First-principles data

1. aqueous reaction between the OH⁻ anion and Si(OH)3-CH2SiH3 (a cluster analogue of SiC or SiCO) that breaks the Si–C linkage, 2 further explicit waters, etchant at 1 mol/L, associative path: PBE0-D3(BJ)/SMD//B3LYP-D4 (remark: this method missed its lab check) Gibbs energy barrier at 25 °C (largest rise from the reactants or any minimum reached first) 101.6 kJ/mol, log10 of the Eyring rate per bond in s⁻¹ (25 °C, 1 mol/L of etchant) -5.0
2. TiN (space group Fm-3m, no. 225), in compression along [100], other stresses relaxed: PBEsol true compressive stress (at 0.8% compressive strain) 5.14 GPa, true compressive stress (at 2% compressive strain) 13.6 GPa, true compressive stress (at 4% compressive strain) 30.1 GPa, true compressive stress (at 6% compressive strain) 50.7 GPa, true compressive stress (at 8% compressive strain) 75.7 GPa, true compressive stress (at 10% compressive strain) 105.3 GPa
3. oxygen atom at a regular site near the amorphous HfO2/amorphous InGa3Zn2O8 interface, 2.6 Å into the amorphous InGa3Zn2O8 from interface 2, total charge +1, reaction: O-H → H on another O, sought towards the channel's middle: HISS + transition-state theory with a kT/h prefactor (remark: one path at one site in one model; not checked against measurements) log10 of the zero-point-corrected forward rate per second (at 125 °C) 6.6, log10 of the zero-point-corrected forward rate per second (at 400 °C) 9.4
4. the gas-phase dissociation SnMe2Et⁺ → SnMe2 + C2H5⁺: ωB97M-V//ωB97X-D3(BJ) (remark: not checked against measurements) dissociation energy at 0 K 3.23 eV
5. P incorporated interstitially just under the mixed Al–Sc termination of Al3Sc(111), 1.1 P atoms/nm², most stable site 2.15 to 4.3 Å deep: r2SCAN+rVV10 on rescaled rev-vdW-DF2 geometries (remark: the same calculation in rev-vdW-DF2 missed its lab check on pure metals; a host atom moved far off its site; metastable, as a structure with a displaced host atom lies over 1 eV lower) absorption energy (P taken from gaseous PH3 minus 3/2 H2, negative if exothermic) 1.14 eV, energy relative to P on the surface 2.62 eV
6. gaseous Ir(Me-amd)(cod), name: (1,5-cyclooctadiene)(N,N'-dimethylacetamidinato)iridium: r2SCAN-D4//ωB97X-D3(BJ) (remark: not checked against measurements) vertical ionization energy 6.47 eV, adiabatic ionization energy 6.23 eV
7. SiH(CH3)2* dissociation into SiHCH3* and CH3* on Mo(110): optB88-vdW//rev-vdW-DF2 (remark: not checked against measurements) reaction energy (each species adsorbed separately) -0.54 eV
8. OH-terminated amorphous HfO2 (6.7 OH nm⁻²), reaction C4H9S* → C4H8 + S* + H* at a full inhibitor layer of butanethiol (bound by BuSH + OH* → C4H9S* + H2O; 3.3 per nm²), 1.19 nm² cell: transition-state theory on ωB97M-V//r2SCAN+rVV10 (remark: r2SCAN+rVV10 missed its lab check on layers' densities and losses; one patch of a glass that a learned potential made; with estimated vibrations) log10 of the net rate per site in s⁻¹, ignoring competing reactions (150 °C) -15.0, log10 of the net rate per site in s⁻¹, ignoring competing reactions (250 °C) -9.7, log10 of the net rate per site in s⁻¹, ignoring competing reactions (350 °C) -6.1, log10 of the net rate per site in s⁻¹, ignoring competing reactions (450 °C) -3.5
9. amorphous InGa3Zn2O8 capped with amorphous Al2O3, O atom (bonded to 3 Al at 1.77 to 1.87 Å; 2.4 Å from the defect's centre; 5.3 Å into the amorphous Al2O3 from the interface) at an O vacancy (charge 0; 5.2 Å into the amorphous Al2O3 from the interface) in a stack: HSE06 (remark: one small model of the interface) intrinsic-atomic-orbital (IAO) charge of O (ground state) -0.88 e
10. gaseous Mo(allyl)2⁻, quartet, anion of: bis(allyl)molybdenum: PBE0-D3(BJ)//ωB97X-D3(BJ) (remark: a ground state's spin is unsure) electronic energy of the doublet relative to the quartet 0.14 eV
11. Bi-doped SnO2 (P42/mnm, 6.25% of Sn sites substituted, 1.7×10²¹ cm⁻³), periodic array of neutral dopants, at the undoped r2SCAN lattice, no spin-orbit coupling: HSE06 on r2SCAN geometries (remark: not checked against measurements) shift of the valence band edge on doping (aligned at the host's cores) -0.028 eV, spectral weight kept by the valence band edge 99 %, share of the valence band edge on Bi 0.0 %, spin splitting of the valence band edge (minority minus majority) 0.028 eV
12. aqueous cleavage of the Si-O bond of Si(OH)2-O in the ring Si(OH)2O(SiH2O) (a cluster model of strained SiO2) by water (helped by H3PO4), 3 further explicit waters, etchant at 1 mol/L, associative path: LC-ωPBE-D3(BJ)/SMD//B3LYP-D4 (remark: this method missed its lab check; the change with temperature is unreliable) log10 of the Eyring rate per bond in s⁻¹ (80 °C, 1 mol/L of etchant) 5.7, log10 of the Eyring rate per bond in s⁻¹ (160 °C, 1 mol/L of etchant) 5.1
13. OH/H-terminated Ge(100)-(2×1) (one of each per dimer, all OH on the same side of the dimer row), band of the skeletal bend at Hf bonded to three N and O (mixed with the motion of the slab's own bonds; Hf-O stretch of O bonded to Ge and Hf; one mode per cell) at the reacting site after the step O-H* + Hf(NEtMe)4 → O-Hf(NEtMe)3* + HNEtMe, 1.3 nm² cell: r2SCAN+rVV10 (remark: not checked against measurements; this method's intensities are noisy on Si and Ge, and weak ones by twofold or more; the product may have lower forms) infrared intensity (per cell, field normal to the surface) 3.8 km/mol
14. clean c-TaN(100) with a distorted structure, surface Ta atom (bonded to H and 5 N; 0.5 Å below the adsorbate-free surface's top heavy atom) beside reacted AsH3 (split into AsH2 (on Ta) and H (on Ta)), coverage 0.65 per nm²: r2SCAN+rVV10 (remark: the thin slab distorts; the surface is metastable, as it has a lower form; other products may be lower) bond length Ta-H 1.78 Å, shortest bond length Ta-N 2.11 Å, longest bond length Ta-N 2.36 Å
15. WSi2 (space group I4/mmm, no. 139), C11b structure, in biaxial tension in (110), equal strains in the plane, free along its normal: PBEsol (remark: past the first instability in r2SCAN) mean in-plane true stress (at 10% biaxial strain) 33.2 GPa, mean in-plane true stress (at 12% biaxial strain) 35.2 GPa, mean in-plane true stress (at 14% biaxial strain) 36.2 GPa, mean in-plane true stress (at 15% biaxial strain) 36.4 GPa, mean in-plane true stress (at 16% biaxial strain) 36.3 GPa, mean in-plane true stress (at 17% biaxial strain) 35.6 GPa
16. amorphous indium gallium oxide with an atomic In:Ga ratio of 1:2, In atom (bonded to 5 O; 3.93 Å from the defect) at an O vacancy (charge +2; the missing O was bonded to 1 In and 2 Ga; nearest metals Ga at 2.1 Å, In at 2.1 Å, Ga at 2.2 Å, Ga at 2.6 Å and Ga at 3.4 Å): HSE06 on r2SCAN geometries (remark: such values missed their lab check, which had only other elements; a learned potential made the glass; includes a lasting rearrangement of the glass) quadrupole coupling C_Q of ¹¹⁵In -226 MHz
17. reaction EtCpH* → (EtCp)* + H* on Al/Ni-terminated NiAl(110), EtCpH: 1-ethylcyclopentadiene: harmonic transition-state theory on RPBE//rev-vdW-DF2 log10 of the backward rate constant in s⁻¹ (300 °C, per site at unit coverages) 9.7, log10 of the reaction probability per collision from the gas (300 °C) -12.5
18. amorphous indium gallium oxide with an atomic In:Ga ratio of 2:1, O atom (bonded to 1 In and 2 Ga; to 2 In and 2 Ga without the defect; 3.50 Å from the defect) at interstitial H (charge +1; as a hydroxyl; nearest metals Ga at 2.4 Å, In at 2.4 Å, Ga at 2.6 Å, Ga at 2.6 Å and In at 2.8 Å): r2SCAN (remark: not checked against measurements; a learned potential made the glass; includes a lasting rearrangement of the glass; without the cell's charged background, about 0.2 eV higher per unit of positive charge; with the core hole its sign may differ) initial-state O 1s binding-energy shift (relative to its element's mean in the defect-free film) -0.41 eV, initial-state O 1s binding-energy shift (relative to the same atom without the defect) -0.44 eV
19. bare RuAl(110), N atom (bonded to O and Co, and to 2 Ru and Al of the surface) of intact adsorbed Co(CO)3(NO), coverage 1.00 per nm²: PBEsol ΔSCF on r2SCAN+rVV10 geometries (remark: not checked against measurements; at best metastable, as a reacted form is lower) core-level N 1s binding-energy shift (relative to N bonded to O and Co in gaseous Co(CO)3(NO), after adding the adsorbate-free surface's work function) -4.00 eV
20. InGaZnO4 (amorphous), Zn atom (bonded to 5 O; 3.13 Å from the defect) at interstitial H (charge +1; as a hydroxyl; nearest metals Ga at 2.5 Å, Ga at 2.6 Å, In at 2.6 Å, Ga at 2.9 Å and Zn at 3.1 Å): r2SCAN (remark: not checked against measurements; a learned potential made the glass; without the cell's charged background, about 0.2 eV higher per unit of positive charge; with the core hole its sign may differ) initial-state Zn 1s binding-energy shift (relative to its element's mean in the defect-free film) 0.34 eV, initial-state Zn 1s binding-energy shift (relative to the same atom without the defect) 0.17 eV
21. the gas-phase oxidative addition Ru(dmbd)(CO)2 + H2O → RuH(dmbd)(OH)(CO)2, dmbd: 2,3-dimethylbutadiene: r2SCAN-D4//ωB97X-D3(BJ) (remark: the same calculation in ωB97M-V missed its lab check on transition metals' reaction enthalpies; a species has a lower, rearranged form) reaction enthalpy at 298 K -2.4 kJ/mol
22. amorphous 1:4:1 indium-gallium-zinc oxide, Ga atom (bonded to 4 O at 1.86 to 1.90 Å) (the higher in coupling of 2 such), defect-free, quenched sample 1: r2SCAN with semicore states (remark: such values missed their lab check; a learned potential made the glass) quadrupole coupling C_Q of ⁷¹Ga 23.9 MHz
23. clean (0001)-oriented α-Al2O3 surface, surface O atom (bonded to 3 Al, and to Si of the adsorbate; level with the adsorbate-free surface's top heavy atom) beside reacted trisilylamine (split into H8NSi3 (on Al and O) and H (on Al)), coverage 0.73 per nm²: r2SCAN ΔSCF on r2SCAN+rVV10 geometries (remark: its lab check passed, but had no case like this; other products may be lower) core-level O 1s binding energy (from the vacuum level of the adsorbate-free surface, calibrated to one measured line) 535.67 eV, core-level O 1s binding-energy shift (relative to the substrate's own line) 0.33 eV, initial-state part of the O 1s shift (relative to the substrate's own line) 0.39 eV, final-state (screening) part of the O 1s shift (relative to the substrate's own line) -0.06 eV
24. bare Ru(0001), surface Ru atom (bonded to 2 H and 9 Ru; level with the adsorbate-free surface's top heavy atom) beside the adsorbed product of the step SiH2* → SiH* + H* (earlier: SiH4 dissociates at its bond to H, then the fragment gives H to the face), coverage 0.99 per nm²: r2SCAN+rVV10 (remark: one H had left the Si atom beforehand, which the equation doesn't show; the product may have lower forms) bond length Ru-H 1.90 Å, shortest bond length Ru-Ru 2.60 Å, longest bond length Ru-Ru 2.74 Å
25. bare (110) surface of GaAs, etch step HCl(g) → Cl (on 1 Ga) + H (on 1 As) (HCl splitting its H-Cl bond, starting over Ga and As), 1.35 nm² cell: r2SCAN+rVV10 (remark: its k-points omit Γ, so the gap may be too wide) highest occupied level of the slab (before the step, relative to vacuum) -5.55 eV, lowest unoccupied level of the slab (before the step, relative to vacuum) -3.87 eV
26. dissociative electron capture by gaseous SnCl2Br to give SnClBr⁻ and atomic chlorine: r2SCAN-D4//ωB97X-D3(BJ) (remark: not checked against measurements) thermochemical threshold energy at 0 K 0.35 eV
27. amorphous 10:1:1 indium-gallium-zinc oxide, 6 Zn atoms, defect-free, quenched sample 3: r2SCAN (remark: not checked against measurements; a learned potential made the glass) standard deviation over atoms of the initial-state Zn 1s shift 0.27 eV, lowest initial-state Zn 1s binding-energy shift (relative to their mean) -0.49 eV, highest initial-state Zn 1s binding-energy shift (relative to their mean) 0.43 eV
28. added Ca atom in a-SiBCN (8% H), Fermi level at mid-gap: HSE06 on r2SCAN geometries (remark: not checked against measurements; the glass is a bond-switching model; no lower charge was tried; the guest binds to a flaw of the glass in some cells) most stable charge state 0.00 e
29. splitting of a free SOI2 molecule into neutral SI2 and O fragments: CCSD(T)//ωB97X-D3(BJ) (remark: not checked against measurements) bond dissociation energy at 0 K 3.77 eV
30. wurtzite GaN with B on 4.17% of the cation sites, (0001) film at +2% biaxial strain, one quasi-random Ga46B2N48 cell, uniform polarization reversal through the layered hexagonal structure: r2SCAN+rVV10 volume per cation site (at the transition state) 22.13 Å³, c/a ratio (at the transition state) 1.540, calculated band gap (at the transition state) 2.26 eV
31. electron-induced ion-pair dissociation of gaseous S2Cl2 into SCl⁺ and SCl⁻, parent molecule: disulfur dichloride: CCSD(T)//ωB97X-D3(BJ) (remark: not checked against measurements) thermochemical threshold energy at 0 K 9.69 eV
32. splitting of a free SiHFBrI molecule into neutral SiFBrI and H fragments: B2GP-PLYP-D3(BJ)//ωB97X-D3(BJ) (remark: not checked against measurements) bond dissociation energy at 0 K 3.70 eV